MS2 run on GeTiO3 (space group R-3, rhombohedral), nanosheet, 1 ML finished: CBM depth below vacuum = 3.88 eV
GGA-PBEsol run on Ca2SbCl (space group P3m1, trigonal) finished: calculated energy gap = 1.35 eV
PET-OMAD-S (machine-learned potential) run on MgZn3Si4N8 (space group P1) finished: shear modulus (VRH average) = 111.9 GPa, Young's modulus (Voigt–Reuss–Hill average) = 281.4 GPa, frequency of the highest optical mode at Γ in the computed cell = 922.7 cm^-1, mixing enthalpy with respect to Pna21 ZnSiN2 and Pna21 MgSiN2 = -1.092 meV atom⁻¹, Poisson's ratio (Voigt–Reuss–Hill average) = 0.257, longitudinal wave velocity of the polycrystalline aggregate = 8.766 km s⁻¹
Stillinger-Weber (force field) run on ordered Zn0.5Cd0.5S0.75Se0.25 (space group Amm2, orthorhombic) finished: frequency of the highest optical mode at Γ in the computed cell = 436.2 cm^-1, mixing enthalpy with respect to Amm2 Zn4S3Se and Amm2 Cd4S3Se = 16.74 meV atom⁻¹
GGA-PBEsol run on rock-salt LiCl (space group Fm-3m), (110) surface, 3.6 Å film finished: ionization potential = 6.99 eV
GGA-PBE run on Hf2SiSn (space group P21/m), (010) surface, 3.9 Å film finished: near-Fermi-level density of states (DOS, window half-width ≈ 0.2 eV) = 0.840 states/eV per atom
vdW-DF-cx run on PtSSe (space group P21/m, monoclinic), nanosheet, layer count 2 finished: CBM depth below vacuum = 4.80 eV
GGA-PBE run on Sc2AlInO6 (space group Cm) finished: hole effective mass (harmonic mean over directions) = 2.463 m₀